Ta4Ti (space group No. 166); EAM (force field) (remark: without LO-TO splitting); highest Γ-point phonon frequency 227 cm^-1
Ag4Ru (space group No. 166); DFT (r2SCAN); softest optical mode frequency at q = 0 (negative if unstable) 41.13 cm^-1